Calculated properties

tetragonal RhPtAl₂ (P4/mmm, #123) by rVV10 (remark: doubtful: the cell and its end members may not have kept one structure) → mixing energy relative to RhAl and PtAl in the Pm3̄m structure -3.479 meV per atom